With r2SCAN, we obtain for Lu_W in wolframite-type MgWO4 (site fraction 1/8) (remark: doubtful: two programs disagree under PBEsol) a substitutional energy of 4.24 eV.
With HSE06, we obtain for Bi substituting for Al (next to 10 Al and 2 Mo) in MoAl5 (R-3c) (10% Bi) a near-Fermi-level density of states (DOS, window half-width ≈ 0.4 eV) of 0.341 states/eV per atom.